Simulation summary

Calculations on MoF₄ [P4₂/mnm, tetragonal] with r²SCAN+U+rVV10 yield a dNN(Mo–F) of 1.84 angstrom.

With r²SCAN+rVV10, we obtain for SrYCuTeSe2 [Cmcm] a dNN(Cu–Se) of 2.45 angstrom, a dNN(Cu–Te) of 2.62 angstrom, a dNN(Y–Se) of 2.87 angstrom and a dNN(Sr–Se) of 3.14 angstrom.

Calculations on LiTlSrO₃ [P2₁/m, monoclinic] with r2SCAN yield a dNN(Li–O) of 1.88 angstrom, a dNN(Tl–O) of 2.21 angstrom and a dNN(Sr–O) of 2.54 angstrom.

Calculations on Ca₂Pd₄AgSb₃ [P4̄m2, tetragonal] with r2SCAN yield a dNN(Pd–Sb) of 2.54 angstrom, a dNN(Pd–Ag) of 2.67 angstrom and a dNN(Ca–Sb) of 3.41 angstrom.